| Compound | Symmetry | Case | Functional | Remark | Result | experiment |
|---|---|---|---|---|---|---|
| Cd2 Se2 Te3 Zn3 | R3m, rhombohedral | - | GGA-PBEsol | - | elastic stiffness constant C33 91.99 GPa; elastic stiffness constant C44 15.99 GPa; Poisson's ratio νH in the Hill approximation 0.329; polycrystalline longitudinal sound velocity 3.640 km/s; polycrystalline shear wave velocity 1.839 km/s; elastic-constant Debye temperature TD 202.2 K | - |
| Cu3 In2 Pd1 Zr2 | P-4m2, tetragonal | - | GGA-PBEsol | without LO-TO splitting | highest-frequency Γ mode without LO–TO splitting 212 cm^-1 | - |
| Cu2 S3 Te1 V1 | Cm, monoclinic | +0.75% biaxial strain in the (001) plane | rVV10 | - | calculated bandgap energy 0.00 eV | - |
| Ac1 Rb1 Se2 | P6_3/mmc, hexagonal | on the lattice of RbAcTe2 | r²SCAN | - | calculated bandgap energy 2.68 eV | - |
| zinc(II) selenide | - | +1% uniaxial strain along [110] | r²SCAN | - | D_calc 5.253 g cm⁻³; average nearest-neighbor distance 2.454 angstrom; minimum distance from Se to its nearest neighbors 2.454 angstrom; distance from Se to its farthest first-shell neighbor 2.459 angstrom; mean transverse strain ε_trans -0.297 % | unstrained ZnSe (F-43m): density = 5.26 g/cm³ (300 K) |
| CdAgZn | P-6m2 | - | HSE | - | cell volume per atom 18.0 A^3/atom | - |
| Ca1 Mg1 O6 Ti2 | R3, rhombohedral | - | PET-OMAD-S (machine-learned potential) | - | bulk modulus B 154 GPa | - |
| Hf1 S1 Se1 | P3m1, trigonal | -1% biaxial strain in the (0001) plane | HSE06+D3(BJ) | - | calculated lowest direct bandgap 1.712 eV; strain energy per atom 2.406 meV atom⁻¹; mean in-plane stress (negative in compression) -1.738 GPa | - |
| zinc-blende cobalt mononitride | - | -3% uniaxial strain along [110] | HSE | without LO-TO splitting | highest-frequency Γ mode without LO–TO splitting 709 cm^-1 | - |
| Au1 Rh1 Zn1 Zr1 | I-4m2, tetragonal | - | GGA-PBEsol | doubtful: two programs disagree under PBEsol | unscreened plasma energy averaged over polarisation directions 1.745 eV; Drude plasma energy ħω_p along the c axis 1.396 eV; ρλ along the c-axis 64.10 10⁻¹⁶ Ω m² | - |
| Ag1 Al1 Hf1 Pd1 | F-43m, cubic | at 5 GPa | GAM | - | lowest ω_opt(Γ) (< 0 if imaginary) 130.3 cm^-1 | - |
| CdSiN2 | I-42d | +2.4% biaxial strain in the (001) plane | LDA | - | low-frequency dielectric constant 11.8 | - |